Computed values

α-cristobalite SiO2(101) with a single-silanol density of 4.9 nm⁻², reaction O-SnCl3* + NH3 → O-SnCl2(NH2)* + HCl (co-reactant's ligand exchange; following O-H* + SnCl4 → O-SnCl3* + HCl; the grafted Sn is bonded to one O of the surface), 1.63 nm² cell
functional: HSE06-D3(BJ)//r2SCAN+rVV10 with a ωB97M-V cluster correction
remark: r2SCAN+rVV10 missed its lab check on barriers; a lower path may exist
activation energy Ea measured from the adsorbed state: 1.50 eV
saddle-point energy relative to the reactant asymptote: 0.22 eV
backward activation energy from the adsorbed product complex: 0.09 eV
largest energy rise from any state to any later state along the reaction coordinate, including product desorption: 1.84 eV